First-principles data

Within HSE06, MgSbSe<sub>2</sub>Br [C2/m] is found to have a theoretical lowest direct bandgap of 2.37 eV, a theoretical band gap with SOC of 2.16 eV and a theoretical direct gap E<sub>g</sub>,dir with spin-orbit coupling included of 2.27 eV.